Computed values

Task: estimate the DFT-HSE06 result for a neutral silicon vacancy (V_Si) in orthorhombic LuAlSi (Cmcm, orthorhombic) (supercell size: 36 atoms).
Answer: density of states within about 0.4 eV of the Fermi level 0.251 states/eV per atom

Q: What does DFT-PBEsol give for a neutral Sr vacancy (site 1 of 2) in Sr3ZrFe2O9 (P-3m1) (45-atom cell)?
A: The density of states within about 0.4 eV of the Fermi level is 0.291 states/eV per atom, the spin polarisation near the Fermi level is -40.56 %, the net spin moment of the cell is 15.21 μB and the largest spin moment on one atom is 1.961 μB.

Task: estimate the DFT-r2SCAN result for a neutral Y-on-Ca antisite in Ca2YAu3 (Cmmm) (24-atom cell) (remark: doubtful: the result may have an error that comes from the set-up or the analysis).
Answer: mean outward shift of the defect site's first shell of neighbours -0.039 Å

Task: estimate the HSEsol result for a (100)-oriented tetragonal ZrAg2 surface (I4/mmm, tetragonal) (film thickness 8.8 Å).
Answer: calculated band gap 0.00 eV

Q: What does DFT-HSE06 give for monoclinic V3Rh7 (C2/m, monoclinic) (remark: doubtful: it includes the strain energy of another functional's geometry)?
A: The formation energy is -0.49 eV/atom.

Task: estimate the DFT-r2SCAN result for orthorhombic LaScCo2GeSi (Imm2, orthorhombic) (remark: doubtful: the cell and its end members may not have kept one structure).
Answer: energy of mixing from La2Co2GeSi and Sc2Co2GeSi in the P4mm structure 55.08 meV/atom

Task: estimate the DFT (LDA) result for a (010)-oriented monoclinic InAl3Sb4 surface (Cm, monoclinic) (film thickness 4.4 Å).
Answer: ionization energy 5.13 eV

Task: estimate the mBEEF result for monoclinic Zr4S5SeTe2 (Pm, monoclinic) (remark: doubtful: it includes the strain energy of another functional's geometry).
Answer: formation energy -1.50 eV/atom

Task: estimate the SG4 result for Ag7Cu (P4/mmm).
Answer: density of states within about 0.4 eV of the Fermi level 0.281 states/eV per atom

Task: estimate the DFT-PBEsol result for S substituting for N (site 3 of 3) in Ti4VC2N3 (R3m) (1 in 12).
Answer: density of states within about 0.4 eV of the Fermi level 0.378 states/eV per atom

Q: What does DFT-HSE06 give for Sn substituting for Sb (site 1 of 3) in Al6P2AsSb3 (P3m1) (1 in 12) (remark: doubtful)?
A: The calculated widest gap near the Fermi level is 0.435 eV, the net spin moment of the cell is 0.000 μB and the largest spin moment on one atom is 0.000 μB.

Task: estimate the DFT (LDA) result for a neutral calcium interstitial (Ca_i) in orthorhombic CaMn2NAs (Cmcm, orthorhombic) (30-atom cell, chemical potentials of the pure elements) (remark: doubtful: it includes the strain energy of another functional's geometry).
Answer: formation energy 3.11 eV

Task: estimate the DFT-PBEsol result for orthorhombic HfIrSn (Pnma, orthorhombic).
Answer: volume 18.9 Å³/atom

Q: What does DFT-r2SCAN give for a neutral manganese vacancy (V_Mn) in orthorhombic RbCuMnTe2 (Imm2, orthorhombic) (supercell size: 30 atoms)?
A: The mean outward shift of the defect site's first shell of neighbours is -0.086 Å and the largest shift of a host atom is 0.117 Å.

Task: estimate the DFT-PBEsol result for a (11-20)-oriented trigonal TiMo3Ga2C2 surface (P3m1, trigonal) (film thickness 7.6 Å).
Answer: surface energy 2.62 J/m2

Q: What does DFT-HSE06 give for the (101) surface of BaRuP (P4/nmm) (11.2 Å film)?
A: The calculated band gap is 0.00 eV.

Task: estimate the DFT (LDA) result for a (11-20)-oriented trigonal Ir3Si2 surface (P-3m1, trigonal) (film thickness 7.9 Å).
Answer: calculated band gap 0.00 eV

Q: What does r2SCAN+rVV10 give for tetragonal CaY2Ru (P4/mmm, tetragonal)?
A: The volume is 28.2 Å³/atom.

Task: estimate the r2SCAN+SOC result for the (110) surface of YZr2Ga (Cmcm) (12.5 Å film).
Answer: work function 3.12 eV

Task: estimate the DFT-PBEsol result for a (010)-oriented orthorhombic W2TiVO8 surface (Imm2, orthorhombic) (film thickness 10.1 Å) (remark: doubtful).
Answer: mean distance to the nearest neighbour 1.900 Å, distance between the film's outermost nuclei 9.401 Å and shortest distance between two atoms 1.794 Å

Q: What does BEEF-vdW give for the (010) surface of La3Co2Ge4 (C2/m) (8.3 Å film)?
A: The work function is 3.58 eV.

Q: What does DFT-r2SCAN give for a (10-10)-oriented trigonal FeCo3Pd2 surface (P-3m1, trigonal) (film thickness 6.8 Å)?
A: The mean distance to the nearest neighbour is 2.431 Å, the distance between the film's outermost nuclei is 6.305 Å and the shortest distance between two atoms is 2.344 Å.

Q: What does DFT-r2SCAN give for the (001) surface of YCoAl2 (Cmcm) (10.5 Å film)?
A: The surface energy is 1.67 J/m2.

Task: estimate the MACE-MPA-0 (machine-learned potential) result for rhombohedral BaSr2Lu4O9 (R3, rhombohedral).
Answer: bulk modulus 116 GPa

Task: estimate the DFT-r2SCAN result for Ti substituting for Bi in CsLi2BiBr6 (R-3) (1 in 4).
Answer: lattice constant a 6.947 Å, lattice constant c 26.19 Å, mean distance from the doped site to its 6 nearest neighbours 2.608 Å and change in volume per atom -2.309 %

Q: What does DFT-r2SCAN give for a (110)-oriented tetragonal Nb5IrRh4 surface (P4/mmm, tetragonal) (film thickness 4.0 Å)?
A: The mean distance to the nearest neighbour is 2.612 Å, the distance between the film's outermost nuclei is 2.428 Å and the shortest distance between two atoms is 2.578 Å.

Q: What does HISS give for Co8Ga (I4/mmm)?
A: The net magnetic moment is 1.49 μB/atom.

Q: What does DFT-PBEsol give for monoclinic Na2LaYTeS3 (Pm, monoclinic)?
A: The density is 4.026 g/cm³, the mean distance to the nearest neighbour is 2.835 Å, the lattice constant a is 7.204 Å, the lattice constant b is 4.152 Å, the lattice constant c is 7.220 Å and the β of the conventional cell is 108.1 °.

Q: What does DFT-r2SCAN give for niobium replacing tantalum (Nb_Ta) (site 2 of 2) in monoclinic Ta3Mo8 (C2/m, monoclinic) (site fraction 1/9)?
A: The substitution energy is 0.18 eV.

Task: estimate the DFT-r2SCAN result for sodium replacing zirconium (Na_Zr) in tetragonal ZrTiSn (P4/nmm, tetragonal) (site fraction 1/8).
Answer: density of states within about 0.4 eV of the Fermi level 0.912 states/eV per atom

Task: estimate the DFT-PBEsol result for tetragonal Sn4Se5 (I4/m, tetragonal).
Answer: formation energy -0.38 eV/atom

Task: estimate the DFT-r2SCAN result for palladium replacing ruthenium (Pd_Ru) (site 1 of 3) in monoclinic Sc6Ru5Fe (C2/m, monoclinic) (site fraction 1/10) (remark: doubtful: the cells may be in different spin or electronic states, so their differences needn't come from the stated change).
Answer: net spin moment of the cell 4.973 μB